DFT results

Formula  Symmetry  Functional  Result
Cl9Nb3Tl2  C2/m  r2SCAN+rVV10  density 4.78 g/cm³; energy relative to competing phases -29 meV atom⁻¹; cohesive energy E_c 4.15 eV atom⁻¹
Hf2Ru3Y  P4/mmm  r2SCAN meta-GGA  density 11.71 g/cm³; energy relative to competing phases -1 meV atom⁻¹; cohesive energy E_c 6.65 eV atom⁻¹; DOS at the Fermi level 0.29 per eV per atom
B2CrFe3  Fmm2  revTPSS  density 7.67 g/cm³; DOS at the Fermi level 0.70 per eV per atom
BFeMo  Pnma  r2SCAN meta-GGA  density 8.57 g/cm³; energy relative to competing phases 44 meV atom⁻¹; cohesive energy E_c 5.83 eV atom⁻¹; DOS at the Fermi level 0.50 per eV per atom